DFT results

| crystal | space group | case | theory | result |
|---|---|---|---|---|
| Ho₄SnTe₃ | No. 139 | - | linear response in r2SCAN | electron-phonon coupling strength 0.35 |
| In₂Al₂GeTe₄ | No. 5 | temperature: 600, bands: hse06, carriers: electrons, doping: 19 | strained cells' levels (r2SCAN, without spin-orbit coupling) | deformation potential Ξ of the conduction band 2.6 eV |
| K₁₀Sn(PO₄)₄ | No. 1 | - | r2SCAN+rVV10 | volume per atom 16.6 Å³/atom |
| KCo2S2 | I4/mmm | - | r2SCAN | D_calc 3.98 g/cc; formation energy ΔE_cp relative to the most competing phases 17 meV per atom; cohesive energy per atom 3.98 eV atom⁻¹; electronic density of states at the Fermi level N(E_F) 0.37 per eV per atom |